Calculated properties

We ran PBEsol on NaGaGeO₄ (I-4, No. 82) (remark: without LO-TO splitting) and found that its ω_max(Γ) is 814 cm-1. We ran PET-MAD-S 1.6 (machine-learned potential) on MoIr₃Al₂ (P4/mmm, No. 123) (remark: without LO-TO splitting) and found that its ω_max(Γ) is 401 cm-1.